* 2H-tungsten diselenide (P63/mmc, hexagonal), Be-for-W substitution: DD-RSH-CAM distance from the Be atom to its nearest neighbour, Se (charge -1) 2.14 Å, displacement of the Be atom from the lattice site (charge -1) 0.77 Å